Computed values

HSE06 predicts that Li on Al's site in alpha-Al2O3 (R-3c) (in its lowest form at each charge) (remark: not checked against measurements) has a transition level above valence band (-1/-2) of 1.47 eV, a pressure coefficient of the transition level's height above the valence band (-1/-2) of 2 meV/GPa and a pressure coefficient of the transition level's depth below the conduction band (-1/-2) of 49 meV/GPa.

r²SCAN+rVV10 predicts that adsorbed Ti atom (Ti_ad) on free-standing monolayer 1T-PtSe2 (remark: such values missed their lab check) has a transition level above valence band (+2/+1) of -0.47 eV, a transition level below conduction band (+2/+1) of 2.04 eV and a transition level relative to the vacuum level (+2/+1) of -6.42 eV.

G₀W₀@r²SCAN + r²SCAN relaxation energies gives Zn on Al's site in YAl3N4 (Cm) (an ordered alloy, on the 2a site with 4 N neighbours at a mean 1.96 Å) (remark: may be too deep; the host's gap may be too narrow; not converged with the cell's size; not checked against measurements) a transition level above valence band (0/-1) of 0.71 eV.

DD-RSH-CAM gives the Ni_i defect in 3C-SiC (remark: a lower state may be missing; less sure for a partly filled d or f shell; this method missed its lab check) a transition level above valence band (+2/+1) of 0.54 eV, a transition level below conduction band (+2/+1) of 1.90 eV, a transition level above valence band (+1/0) of 1.68 eV and a transition level below conduction band (+1/0) of 0.77 eV.